Simulation summary

When the Al_Si–Hᵢ center in 4H-silicon carbide (4H polytype, charge 0, on the Si site with 4 C at 1.88 to 1.89 Å, atom: C with 3 Si at 1.85 to 1.87 Å and 1 Al at 1.90 Å, 1.9 Å from the defect) is calculated with r2SCAN ΔSCF (remark: such values missed their lab check), the core-level C 1s binding-energy shift (relative to the same site in the perfect crystal) is -0.51 eV, the core-level C 1s binding-energy shift (relative to the mean over C's sites in the perfect crystal) is -0.54 eV, the initial-state part of the C 1s shift (relative to the same site in the perfect crystal) is -0.55 eV and the final-state (screening) part of the C 1s shift (relative to the same site in the perfect crystal) is 0.04 eV.

We ran HSE06 ΔSCF on r2SCAN+rVV10 geometries on a C atom (in C9H24HfN3; bonded to 3 H and C; one of 3 alike) of the adsorbed product of the step O-H* + Hf(NEtMe)4 → O-Hf(NEtMe)3* + HNEtMe on α-Al₂O₃(0001) with mixed termination after chlorination, 5.1 terminal Cl and 5.1 bridging OH per square nanometre (surface concentration Γ = 0.73 nm⁻²) (remark: not checked against measurements; the product may have lower forms) and found that its core-level C 1s binding-energy shift (relative to C bonded to 3 H and C in gaseous Hf(NEtMe)4) is 1.15 eV.

When a C atom (in C8H8O2Ru; bonded to H, 2 C and Ru; one of 4 alike) of the adsorbed product of the step Ru(chd)(CO)3 → Ru(chd)(CO)2* + CO (chd = 1,3-cyclohexadiene) on hydroxylated monoclinic HfO2(-111), with 2.3 terminal OH and 2.3 bridging OH per nm² (coverage 0.76 per nm²) is calculated with HSE06 ΔSCF on r2SCAN+rVV10 geometries (remark: not checked against measurements; the product may have lower forms), the core-level C 1s binding-energy shift (relative to C bonded to H, 2 C and Ru in gaseous Ru(chd)(CO)3, C-C 1.43 to 1.51 Å, C-Ru 2.22 Å) is -0.81 eV.

We ran RPBE ΔSCF on r2SCAN+rVV10 geometries on a C atom (bonded to 2 H and 2 C) of intact adsorbed Si(nPr)(OMe)3 on Ru(0001), with a quarter layer of O in hcp hollows (2×2) (coverage 0.57 per nm²) (remark: not checked against measurements) and found that its core-level C 1s binding-energy shift (relative to C bonded to 2 H and 2 C in gaseous Si(nPr)(OMe)3, after adding the adsorbate-free surface's work function) is -0.82 eV.